Zr on the Ta site (Zr$_{Ta}$) (6-fold site) in Ta$_3$C$_2$ (R-3m) (1 of 21 replaced) was studied in rev-vdW-DF2, where its N(E) within ~0.4 eV of E$_F$ equals 0.319 states/eV per atom.
A neutral vacancy on the Se sublattice (V$_{Se}$) (next to 6 Mg) in MgScSe$_2$ (P-3m1) (36-site supercell) was studied in DFT (r2SCAN), where its N(E) within ~0.4 eV of E$_F$ equals 0.375 states/eV per atom.
YSc$_2$Al (P4/mmm) was studied in DFT (LDA), where its N(E) within ~0.4 eV of E$_F$ equals 1.226 states/eV per atom.
Within HSE12, Sc$_3$Te$_4$ (Pbam) is found to have a N(E) within ~0.4 eV of E$_F$ of 0.239 states/eV per atom.